{"compound": "Si–O bond cleavage in SiH₂(GeH₃)-OH (a cluster model of SiGe) by HF₂⁻ in aqueous solution", "system": "3 added explicit waters, c(etchant) = 1 mol/L, along the associative path", "method": "ωB97M-V/C-PCM//B3LYP-D4", "remark": "this method missed its lab check", "ΔG(separated reactants → reactant complex) at 25 °C [kJ/mol]": 21.3, "relative Gibbs energy of intermediate 1 (adduct, 25 °C, separated reactants = 0) [kJ/mol]": 28.3, "Gibbs free energy of TS2 (2 H transfers) relative to the separated reactants at 25 °C [kJ/mol]": 42.6, "ΔG of the second intermediate vs. separated reactants (adduct, 25 °C) [kJ/mol]": 19.6, "ΔGPC relative to isolated reactants (T = 25 °C) [kJ/mol]": -5.1}
{"compound": "Si–O bond cleavage in Si(OH)₃-OTi(OH)₃ (titanium silicate cluster model) by HF in aqueous solution", "system": "3 added explicit waters, c(etchant) = 1 mol/L, along the associative path", "method": "ωB97M-V/C-PCM//B3LYP-D4", "remark": "this method missed its lab check; includes the metal's uptake of water; the metal may hold too few waters; forms with a further bridge, which can be much lower, were left out", "ΔG(separated reactants → reactant complex) at 25 °C [kJ/mol]": -11.2, "free energy of the Si–F bond-forming transition state TS1 relative to the isolated reactants at 25 °C [kJ/mol]": 23.1, "Gibbs free energy change for forming the intermediate adduct from the separated reactants at 25 °C [kJ/mol]": 0.0, "free energy of the second transition state (Si–O bond breaking) relative to the isolated reactants at 25 °C [kJ/mol]": 26.3}
{"compound": "Si–N bond cleavage in SiF₃-N(CH₃)₂ (a cluster model of SiCN) by HF₂⁻ in aqueous solution", "system": "3 added explicit waters, c(etchant) = 1 mol/L, along the associative path", "method": "ωB97M-V/SMD//B3LYP-D4", "remark": "this method missed its lab check", "ΔG(separated reactants → reactant complex) at 25 °C [kJ/mol]": 33.1, "Gibbs free energy difference ΔG at 25 °C of transition state 1 (Si-F formation accompanied by H transfer) with respect to the sum of the isolated reactants [kJ/mol]": 33.4, "relative Gibbs energy of intermediate 1 (adduct, 25 °C, separated reactants = 0) [kJ/mol]": -8.4, "Gibbs free energy of TS2 (2 H transfers) relative to the separated reactants at 25 °C [kJ/mol]": 1.8, "ΔG of the second intermediate vs. separated reactants (adduct, 25 °C) [kJ/mol]": -61.3, "Gibbs free energy of TS3 (Si-F bond formation) relative to the separated reactants at 25 °C [kJ/mol]": -46.9}
{"compound": "F⁻-mediated scission of the Si-Si σ bond in SiH₃-SiH₃ in water (cluster model of silicon)", "system": "4 added explicit waters, c(etchant) = 1 mol/L, along the associative path", "method": "LC-ωPBE-D3(BJ)/SMD//B3LYP-D4", "remark": "this method missed its lab check", "ΔG(separated reactants → reactant complex) at 25 °C [kJ/mol]": 27.2, "free energy of the Si–F bond-forming transition state TS1 relative to the isolated reactants at 25 °C [kJ/mol]": 66.7, "relative Gibbs energy of intermediate 1 (adduct, 25 °C, separated reactants = 0) [kJ/mol]": 57.6, "G(INT2) − G(separated reactants) at 25 °C (bond broken, new group on the center) [kJ/mol]": 98.7, "relative Gibbs energy of IM3 at 25 °C (bond broken, new group bound to the center, separated reactants = 0) [kJ/mol]": 96.7, "ΔG(isolated reactants → H-transfer TS4) at 25 °C [kJ/mol]": 95.1}